{"compound": "aluminum nitride", "method": "r2SCAN+D3(BJ)", "mean electron effective mass [m_e]": 0.31}
{"compound": "gallium phosphide", "experiment": "electron mass 0.254 m_e", "method": "PBEsol", "mean electron effective mass [m_e]": 0.30}
{"compound": "cubic strontium fluoride", "space_group": "No. 225", "method": "WC", "mean electron effective mass [m_e]": 0.51}
{"compound": "rock-salt CaSe", "space_group": "Fm-3m", "method": "PBEsol", "mean electron effective mass [m_e]": 0.37}